crystal	space group	functional	calculated band-gap energy [eV]
CaAl2O4	P21/m	DD-r2SCANH	8.74
Ag2HgSnTe4	I-42m	HSE06+D3	0.38
GaCr2	I4/mmm, #139	r2SCAN	0.00
TiLi11P5	Cm, #8	PBEsol	0.54
divanadium phosphide	Pnma, #62	r2SCAN	0.00
HfSeS	P21/m, #11	HSE06+D3	1.17
SnNi2Sc6	Immm, #71	r2SCAN	0.00
GaOF	Pmn21, #31	HSE06	4.15